DFT results

Calculations on an O atom (bonded to 1 In, 1 Ga and 2 Zn; 2.83 Å from the defect) at an O vacancy (charge +2; the missing O was bonded to 1 In, 2 Ga and 1 Zn; nearest metals Ga at 1.9 Å, Ga at 2.0 Å, Zn at 2.1 Å, In at 2.5 Å and Zn at 3.7 Å) in amorphous InGaZnO4 of low density (5.24 g/cm³) with r²SCAN (remark: such values missed their lab check; a learned potential made the glass; includes a lasting rearrangement of the glass) yield a ¹⁷O quadrupole coupling constant (C_Q) of -3.67 MHz and a η (EFG) of 0.74.